First-principles data

formula  symmetry  case  measured  method  result
orthorhombic Au5 C3 Ti4  Pmmn, #59  -  -  r2SCAN meta-GGA  density 12.02 g/cm³; energy above competing phases 39 meV/atom; cohesive energy 5.47 eV/atom; states at Fermi level 0.28 per eV per atom
orthorhombic Al11 Ir7 Os3  Cmmm, #65  -  -  r2SCAN meta-GGA  density 13.04 g/cm³; energy above competing phases 14 meV/atom; cohesive energy 6.31 eV/atom; states at Fermi level 0.14 per eV per atom
tetragonal Be3 Ca2 F12 O4 S1 Sr2  P$\bar{4}$, #81  -  -  r2SCAN+rVV10  density 3.65 g/cm³; energy above competing phases 22 meV/atom; cohesive energy 5.44 eV/atom
monoclinic Al1 Lu1 Mg1 O6 Si1  Pc, #7  -  -  r2SCAN meta-GGA  density 6.40 g/cm³; energy above competing phases 128 meV/atom; cohesive energy 6.37 eV/atom
cubic F3 In1 Mn1  Pm$\bar{3}$m, #221  -  -  r2SCAN+U  density 4.94 g/cm³; energy above competing phases 60 meV/atom
RbPbCl3  Pnma  -  -  r2SCAN+rVV10  density 4.09 g/cm³; energy above competing phases 27 meV/atom; cohesive energy 3.37 eV/atom
tetragonal Li1 Sc3 Zn4  I4$_{1}$/amd, #141  without spin polarization  -  r2SCAN meta-GGA  density 4.78 g/cm³; cohesive energy 2.77 eV/atom; states at Fermi level 0.636 per eV per atom
rhombohedral Al2 Mg25 O28  R$\bar{3}$m, #166  -  -  r2SCAN meta-GGA  density 3.54 g/cm³; energy above competing phases 51 meV/atom; cohesive energy 5.31 eV/atom
tetragonal Al1 As1 S4 Zn4  I$\bar{4}$, #82  -  -  r2SCAN meta-GGA  density 4.02 g/cm³; energy above competing phases 29 meV/atom; cohesive energy 3.30 eV/atom
orthorhombic H1 O2 Pd1 Ra2  Immm, #71  -  -  r2SCAN+rVV10  density 8.99 g/cm³; energy above competing phases 84 meV/atom; cohesive energy 4.35 eV/atom; states at Fermi level 0.07 per eV per atom
trigonal Au6 C8 Nb3 V9  P31m, #157  -  -  r2SCAN meta-GGA  density 10.32 g/cm³; energy above competing phases 27 meV/atom; cohesive energy 5.97 eV/atom; states at Fermi level 0.48 per eV per atom
tetragonal C5 Ca3 Hf5 O3  P4/mmm, #123  -  -  r2SCAN meta-GGA  density 8.99 g/cm³; energy above competing phases 72 meV/atom; cohesive energy 7.10 eV/atom; states at Fermi level 0.08 per eV per atom
orthorhombic Bi2 O1 Sr3  Pbam, #55  -  -  r2SCAN meta-GGA  density 6.22 g/cm³; energy above competing phases 67 meV/atom; cohesive energy 3.73 eV/atom; states at Fermi level 0.06 per eV per atom
LiAl2Te4  P-3m1  -  -  r2SCAN+rVV10  density 4.57 g/cm³; energy above competing phases 108 meV/atom; cohesive energy 3.29 eV/atom; states at Fermi level 0.41 per eV per atom
MAX-phase Hf$_{2}$SnN  -  -  -  r2SCAN meta-GGA  density 12.24 g/cm³; cohesive energy 6.28 eV/atom; states at Fermi level 0.374 per eV per atom
tetragonal tungsten semicarbide (W$_{2}$C)  P4/nmm, #129  -  W2C (phase not stated): density = 17.3 g/cm³  revTPSS  density 17.39 g/cm³; states at Fermi level 0.40 per eV per atom
hexagonal Nb9 Ni2 S6  P$\bar{6}$2m, #189  -  -  r2SCAN+rVV10  density 6.23 g/cm³; energy above competing phases -11 meV/atom; cohesive energy 6.15 eV/atom; states at Fermi level 0.38 per eV per atom
monoclinic Ge8 Pt7 Y16  Pm, #6  -  -  r2SCAN meta-GGA  density 7.66 g/cm³; energy above competing phases 37 meV/atom; cohesive energy 5.55 eV/atom; states at Fermi level 0.31 per eV per atom
trigonal C8 Hf3 Nb6  P$\bar{3}$1m, #162  -  -  r2SCAN meta-GGA  density 9.43 g/cm³; energy above competing phases -13 meV/atom; cohesive energy 7.83 eV/atom; states at Fermi level 0.17 per eV per atom
lammerite (copper arsenate)  P2$_{1}$/c, #14  -  density = 5.18 g/cm³ (lammerite)  r2SCAN meta-GGA  density 5.24 g/cm³; energy above competing phases -18 meV/atom; cohesive energy 4.17 eV/atom
double perovskite LiLa$_{2}$TaO$_{6}$  -  -  -  r2SCAN meta-GGA  density 7.21 g/cm³; energy above competing phases 3 meV/atom; cohesive energy 6.84 eV/atom
orthorhombic C1 O2 Sc3  Fddd, #70  -  -  r2SCAN meta-GGA  density 4.28 g/cm³; energy above competing phases -15 meV/atom; cohesive energy 6.79 eV/atom; states at Fermi level 0.23 per eV per atom
triclinic C12 F23 Hg1  P$\bar{1}$, #2  -  -  rev-vdW-DF2  density 2.65 g/cm³; energy above competing phases 405 meV/atom
monoclinic Fe1 Li3 O6 Zn2  C2/m, #12  -  -  r2SCAN+U  density 4.69 g/cm³; energy above competing phases 43 meV/atom
Li23Nb8O32  Cm  -  -  r2SCAN meta-GGA  density 3.94 g/cm³; energy above competing phases 29 meV/atom; cohesive energy 5.42 eV/atom
trigonal Cu1 S16 Tl1 Zn14  P3m1, #156  -  -  r2SCANh  density 4.42 g/cm³; energy above competing phases 21 meV/atom
cubic In7 P8 Tl1  F$\bar{4}$3m, #216  -  -  r2SCAN+rVV10  density 5.08 g/cm³; energy above competing phases 28 meV/atom; cohesive energy 3.36 eV/atom
rhombohedral ordered Hg$_{0.2}$Cd$_{0.8}$Te  R3m, #160  -  -  r2SCAN+rVV10  density 6.18 g/cm³; energy above competing phases 2 meV/atom; cohesive energy 2.30 eV/atom
NiZn2  Pnma  -  -  r2SCAN meta-GGA  density 8.55 g/cm³; cohesive energy 2.72 eV/atom; states at Fermi level 0.437 per eV per atom
monoclinic Ag1 Ga1 La1 O6 Ta1  P2$_{1}$, #4  -  -  r2SCAN meta-GGA  density 8.24 g/cm³; energy above competing phases 57 meV/atom; cohesive energy 6.09 eV/atom
monoclinic Cu2 O15 Si7  P2$_{1}$, #4  -  -  r2SCAN meta-GGA  density 3.10 g/cm³; cohesive energy 6.13 eV/atom
tetragonal Cu2 Ge1 Mg1 Te4  I$\bar{4}$, #82  -  -  r2SCAN meta-GGA  density 5.35 g/cm³; energy above competing phases 39 meV/atom; cohesive energy 3.13 eV/atom